Calculated properties

formula, symmetry, case, functional, remark, result
orthorhombic TiSi₂, No. 70, "vacancy-mediated Al diffusion, on Si's site, paired with a vacancy of Si, axes a < b < c", DFT (r2SCAN), not checked against measurements; activation energies built on it missed their lab check, "barrier to long-range 3D migration 0.75 eV; E_saddle,max (solute hops) − E_min (solute–vacancy pair) 0.56 eV"
non-crystalline In–Ga–Zn oxide with [In]:[Ga]:[Zn] = 2:3:1, -, "O atom (neighbours Ga at 1.86 Å (which has 3 O), Zn at 1.89 Å (3 O), In at 2.11 Å (5 O); 2.09 Å from the defect) at an O vacancy holding one H (charge +1; as H on metal; the missing O was bonded to 2 In, 1 Ga and 1 Zn; nearest metals Ga at 1.8 Å, In at 2.1 Å, Zn at 2.5 Å, In at 2.5 Å and In at 3.6 Å)", LAK on r2SCAN geometries, such values missed their lab check; a learned potential made the glass, C_Q (e²qQ/h) of ¹⁷O 4.87 MHz; EFG asymmetry parameter η 0.23
low-density amorphous structure of InGaZnO₄ at 5.53 grams per cubic centimetre, -, "O atom (of a hydroxyl; neighbours Zn at 1.96 Å (which has 5 O), Zn at 2.11 Å (5 O), In at 2.26 Å (5 O); H at 0.974 Å; 0.97 Å from the defect) at interstitial H (charge +1; as a hydroxyl; nearest metals Zn at 2.3 Å, Zn at 2.4 Å, In at 2.5 Å, Ga at 2.7 Å and Ga at 3.4 Å)", HSE06 ΔSCF on r2SCAN geometries, "a learned potential made the glass; without the cell's charged background, about 0.2 eV higher per unit of positive charge", O 1s BE shift vs. mean O BE of the defect-free film 1.61 eV
Ti(OMe)4 adsorbed on bare anatase TiO2(101), -, "coverage 0.86 per nm², intact", RPBE-D3//r2SCAN+rVV10, "not checked against measurements; counts from the monomer, though the vapour can be largely dimers", "energy of adsorption, negative when adsorption is favorable -2.00 eV"
Si–N bond cleavage by aqueous HF₂⁻ in the silicon nitride cluster model Si(OH)₃-NH₂, -, "3 further explicit waters, etchant at 1 mol/L, associative path", PBE0-D3(BJ)/SMD//B3LYP-D4, this method missed its lab check, "ΔG(separated reactants → reactant complex) at 25 °C 1.8 kJ mol⁻¹; G_rel of the 1st TS (forming Si–F bond, 25 °C, zero at separated reactants) 31.4 kJ mol⁻¹; Gibbs free energy of the intermediate (adduct) relative to the separated reactants at 25 °C -30.8 kJ mol⁻¹; G(TS2) − G(separated reactants) for the Si–N bond-breaking step at 25 °C -16.5 kJ mol⁻¹; relative Gibbs energy of the post-reaction complex (25 °C, separated reactants as zero) -47.2 kJ mol⁻¹"
orthorhombic Au₂Ga, No. 36, "r2SCAN structure, axes a < c < b", PBEsol + Boltzmann transport with a constant mean free path, the same calculation in r2SCAN missed its lab check, "ordinary RH (B ∥ a, B → 0, 295 K) -2.72 ×10⁻¹⁰ m³/C; ordinary low-field Hall coefficient RH for B ∥ b at 295 K (negative for electrons) 5.05 ×10⁻¹⁰ m³/C; RH (ordinary, B → 0, B ∥ c, T = 295 K, negative if electron-like) 8.59 ×10⁻¹⁰ m³/C; ordinary Hall effect (OHE) coefficient averaged over orientations at 295 K (weak field, negative for electrons) 3.64 ×10⁻¹⁰ m³/C"
Si2N2O, Cmc21, "vacancy of O, charge 0, atom: N with 3 Si at 1.73 to 1.76 Å, 2.5 Å from the defect", PBEsol ΔSCF on r2SCAN geometries, such values missed their lab check, N 1s BE shift vs. pristine crystal -0.05 eV
surface reaction chain-C6(ads) → 2 CCC(ads) on the Al-terminated (110) surface of Al₃Ta, -, chain-C6: a chain of bare carbon atoms, harmonic transition-state theory on optB88-vdW//rev-vdW-DF2, the same calculation in rev-vdW-DF2 missed its lab check on barriers, "log10 kf(200 °C) in s⁻¹ 2.2; log10 kf(300 °C) in s⁻¹ 4.1; log10 kf(400 °C) in s⁻¹ 5.5; lg(k_rev/s⁻¹) at 300 °C, site-normalised, unit coverages -16.3"
cubic PdAl₂, No. 225, -, r2SCAN + SOC, not checked against measurements, "squared intraband plasma frequency in energy units, ħ²ω_p² 71.7 eV²"
the aqueous cleavage of the Si-N bond of Si(NH2)3-N(CH3)SiH3 (a cluster model of SiCN) by water (helped by H3PO4), -, "3 further explicit waters, etchant at 1 mol/L, associative path", LC-ωPBE-D3(BJ)/SMD//B3LYP-D4, "this method missed its lab check; probably overstates the barrier, as another protonated group would leave first; rough, as its top isn't a saddle; B3LYP-D4 and ωB97M-V disagree, so the saddle may be misplaced; ωB97M-V's Si-N barriers are far below those from measured etch rates", maximum Gibbs energy rise from the reactants or any minimum to a later transition state at 25 °C 84.8 kJ mol⁻¹; log10 of the reaction rate per bond in 1/s from the Eyring equation at 25 °C with 1 M etchant -2.1
ZnO (P63mc) with La on 6.25% of the Zn sites (2.6×10²¹ cm⁻³), -, "periodic array of neutral dopants, at the undoped r2SCAN lattice, no spin-orbit coupling", LAK on r2SCAN geometries, not checked against measurements, no. of mobile electrons per dopant atom 1
single Ru atom adsorbed on a pseudomorphic Ag bilayer on Mo(110), -, -, transition-state theory on RPBE with r2SCAN+rVV10's prefactor, "not checked against measurements; the added element's arrangement is assumed; the prefactor is assumed, and may be tenfold off", rate constant kex(25 °C) per path for exchange with a surface atom 360000 s⁻¹; rate constant kex(100 °C) per path for exchange with a surface atom 9e+06 s⁻¹; rate constant kex(250 °C) per path for exchange with a surface atom 3.5e+08 s⁻¹; rate constant kex(400 °C) per path for exchange with a surface atom 2.7e+09 s⁻¹
gas-phase proton-transfer reaction Ir(CH₂CHCH₂)(CO)₃ + HCl → IrCl(CO)₃ + CH₃CHCH₂, -, -, ωB97X-D3(BJ), -, S(products) − S(reactants) at 298 K and 1 bar 44.2 J/(mol K); ZPE contribution to the enthalpy of reaction 7.8 kJ mol⁻¹
reaction Ti(CH3CH(CH3)O)2(NH2)* → Ti(CH3CH(CH3)OH)(CH3CH(CH3)O)(NH)* on N/Ti-terminated TiN(100), -, -, harmonic transition-state theory on RPBE//rev-vdW-DF2, -, log10 kf(200 °C) in s⁻¹ -1.8; log10 kf(300 °C) in s⁻¹ 0.8; log10 kf(400 °C) in s⁻¹ 2.7; decadic logarithm of the backward rate coefficient in s⁻¹ at 300 °C 12.7
gas-phase reaction Al(N(CH3)2)2(CH3) → AlH(N(CH3)2)(CH3) + CH3NCH2, -, -, ωB97M-V//PBE0-D3(BJ), this method missed its lab check, ΔH_rxn at 298 K 167.3 kJ mol⁻¹
splitting of a free SiCl₂(NH₂) molecule into neutral SiCl(NH₂) and Cl fragments, -, -, B2GP-PLYP-D3(BJ)//ωB97X-D3(BJ), not checked against measurements, bond dissociation energy at 0 K 2.70 eV
hydroxyl-covered wurtzite-type ZnO(0001) bearing 5.6 bridge-bonded OH groups per square nanometer, -, "C atom (in CH3; bonded to 3 H, and to Zn of the surface) of reacted GaMe3 (split into C2H6Ga (on O) and CH3 (on Zn)), coverage 0.92 per nm²", PBEsol ΔSCF on r2SCAN+rVV10 geometries, "its lab check passed, but had no case like this; the slab has an unscreened polarization field; the slab's own field lowers the top's lines by roughly 0.2 eV against the substrate's; other products may be lower", C 1s XPS binding energy referred to the vacuum level of the surface before adsorption and calibrated to a single measured peak 286.67 eV
a-SiO₂ (4.1 OH/nm²), -, "N atom (in C5H9N2, which has no bond to the surface; bonded to 3 C; one of 2 alike) of reacted 1,3-dimethylimidazol-2-ylidene (turned into C5H9N2 (with H from the slab, with no bond to the surface)), coverage 0.69 per nm²", r2SCAN on r2SCAN+rVV10 geometries, "one small patch, and a learned potential made the glass; the surface is metastable, as it has a lower form; other products may be lower", Bader charge on N in the ground state -1.34 e; q_Bader(N) with the core hole (hole charge included) -1.21 e; Bader electron gain ΔN of the adsorbate in response to core ionization (overestimates the transferred charge) 0.07
interstitial O atom in the vicinity of the a-SiO₂/a-InGaZnO₄ interface, -, "1.1 Å into the amorphous InGaZnO4 from interface 2, bonded to 3 In at charge +2, bonded to 1 Ga + 2 Zn at charge -2", HISS, one site in one model; a metastable level in HSE06; the glass itself may hold the carrier; the defect moves or rebonds away from this site; the same calculation in HSE06 missed its lab check, (0/-1) charge transition level above the a-InGaZnO₄ VBM 2.59 eV
"surface reaction CH₃CH(CH₃)NCCHNC(CH)CH₃_ads → CH₃CH(CH₃)NCCHNC(C)CH₃_ads + H_ads on CoAl(110), Al/Co termination", -, -, optB88-vdW//rev-vdW-DF2, the same calculation in rev-vdW-DF2 missed its lab check; the program warned about an electronic state, reaction barrier measured from the adsorbed reactant 0.76 eV
gaseous CF2I⁻, -, anion of: difluoroiodomethyl radical, ωB97M-V//ωB97X-D3(BJ), -, multiplicity of the most stable spin state 1
"disordered RuO2 layer on Ru(0001), with 3.8 OH per nm² (a model of ruthenium's native oxide) versus methylated amorphous SiO2 (a model of SiOCH), with 2.8 Si-CH3 and 1.4 OH per nm²", -, "initial uptake of tricarbonyl(trimethylenemethane)ruthenium after the inhibitor bis(dimethylamino)dimethylsilane (100 Pa; a layer with a one-molecule gap in each cell wherever it stays, which leaves SiOCH with none), precursor at 10 Pa", transition-state theory on r2SCAN+rVV10 (no better than guessing on published processes), "this method missed its lab check on sticking probabilities; first steps on ideal surfaces, not a film's selectivity; one patch of a glass that a learned potential made; the limits are for a further step that takes 1 s or no time; the slab may have a lower form; this approach missed its lab check on selectivity; uptake on SiOCH may be too low; uptake on oxidised Ru is rough", "lower limit of log10 of the uptake rate on oxidised Ru over that on SiOCH at 250 °C 1.5; lower limit of log10 of the uptake rate on oxidised Ru over that on SiOCH at 350 °C -0.9; log10 of the oxidized-Ru/SiOCH uptake rate ratio, upper limit, at 250 °C 5.2; log10 of the oxidized-Ru/SiOCH uptake rate ratio, upper limit, at 350 °C 6.4"
gas-phase reaction e + CrO₂H₂ → Cr(O)H₂⁺ + O + 2e with rearrangement of the fragment ion, -, -, CCSD(T)//ωB97X-D3(BJ), not checked against measurements; a large triples correction; spin-contaminated, thermodynamic threshold (T = 0 K) 13.57 eV
splitting of the Si–Si linkage of SiH₃-SiH₃ (a cluster representing silicon) by HCl dissolved in water, -, "3 further explicit waters, etchant at 1 mol/L, its parts already together, direct path with no adduct", DLPNO-CCSD(T)/CBS//B3LYP-D4 plus ωB97M-V/SMD solvation, this method missed its lab check, maximum Gibbs energy rise from the reactants or any minimum to a later transition state at 25 °C 137.7 kJ mol⁻¹; log10 of the Eyring rate constant per bond (s⁻¹) at 25 °C and 1 M preassociated etchant -11.3
orthorhombic CaAuIn, No. 62, "r2SCAN structure, axes b < a < c", LAK + Boltzmann transport with a constant mean free path, the same calculation in r2SCAN missed its lab check, "ordinary RH (B ∥ a, B → 0, 295 K) 0.457 ×10⁻¹⁰ m³/C; ordinary low-field Hall coefficient RH for B ∥ b at 295 K (negative for electrons) -4.91 ×10⁻¹⁰ m³/C; RH (ordinary, B → 0, B ∥ c, T = 295 K, negative if electron-like) -3.93 ×10⁻¹⁰ m³/C; ordinary Hall effect (OHE) coefficient averaged over orientations at 295 K (weak field, negative for electrons) -2.79 ×10⁻¹⁰ m³/C"
amorphous In-Ga-Zn oxide (In:Ga:Zn = 2:1:2), -, "Zn atom (bonded to 4 O; 3.48 Å from the defect) at an O vacancy (charge +2; the missing O was bonded to 1 In, 1 Ga and 1 Zn; nearest metals Zn at 2.3 Å, Ga at 2.7 Å, In at 3.0 Å, In at 3.1 Å and Ga at 3.4 Å)", HSE06 on r2SCAN geometries, such values missed their lab check; a learned potential made the glass, electric quadrupole interaction constant C_Q(⁶⁷Zn) -24.6 MHz
non-crystalline In–Ga–Zn oxide with [In]:[Ga]:[Zn] = 2:1:3, -, "Zn atom (neighbours O at 1.92, 1.93, 1.97 and 1.97 Å; nearest metal Ga at 2.93 Å; 4.37 Å from the defect) at an O vacancy holding one H (charge 0; as H on metal; the missing O was bonded to 2 In, 1 Ga and 1 Zn; nearest metals Zn at 2.1 Å, In at 2.2 Å, In at 2.2 Å, Ga at 2.2 Å and Zn at 3.4 Å)", DFT (r2SCAN), a learned potential made the glass; this form is never the stable one in HSE06, spin-up minus spin-down s-electron count in the atomic PAW sphere -0.003 electrons; p-projected spin density integrated over the atomic PAW sphere -0.003 electrons; d contribution to the atomic spin moment inside the PAW sphere 0.004 electrons
cluster of 2 Au atoms on the bare GaN(101̄0) surface, -, "lowest form found, unreacted with the surface", HSE06+D3(BJ)//r2SCAN+rVV10, the same calculation in r2SCAN+rVV10 missed its lab check, "energy gain per atom on clustering of isolated adatoms (positive if clustering is favourable) 0.64 eV; adatom detachment energy (one atom, final state an isolated adatom) 1.27 eV; energy released per atom on forming the adsorbed cluster from free gas-phase atoms (positive if exothermic) 2.64 eV"
gas-phase reaction between SiH(CH₃)₃ and OH yielding SiH(CH₂)(CH₃)₂ and H₂O by abstraction, -, -, transition-state theory with Eckart tunneling on CCSD(T)//ωB97X-D3(BJ), this method's rates of abstraction were about tenfold off measurements, log10 of the bimolecular rate constant in cm³/(molecule·s) at 100 °C (high-pressure limit) -13.6; log10 of the bimolecular rate constant in cm³/(molecule·s) at 200 °C (high-pressure limit) -13.3; log10 of the bimolecular rate constant in cm³/(molecule·s) at 300 °C (high-pressure limit) -13.1; log10 of the bimolecular rate constant in cm³/(molecule·s) at 400 °C (high-pressure limit) -13.0
4H-SiC, P63mc, "Fe on Si's site, 4H polytype, charge -1, spin 5/2, on the hexagonal site of Si, about C3v symmetry, nucleus: Si with 4 C at 1.85 to 1.90 Å, 3.08 Å from the atom with the most spin, mean of 3 alike", hybrid DFT (HSE06), the isotropic part lacks core polarization, isotropic part of the ²⁹Si hyperfine tensor -2.89 MHz; axial component b of the ²⁹Si hyperfine tensor (A∥ = a + 2b) -0.63 MHz
interstitial Al in amorphous Ru₅₀Ti₅₀, -, "relaxed from the largest voids, mean over sites", PBEsol on r2SCAN geometries, not checked against measurements; a learned potential made the glass; the glass settled further at some sites, incorporation energy with respect to bulk Al -1.14 eV
elementary step *BN → *B + *N on the Al-terminated (110) surface of Al₃Ti, -, -, harmonic transition-state theory on RPBE//rev-vdW-DF2, -, log10 kf(200 °C) in s⁻¹ -1.3; log10 kf(300 °C) in s⁻¹ 1.1; log10 kf(400 °C) in s⁻¹ 2.8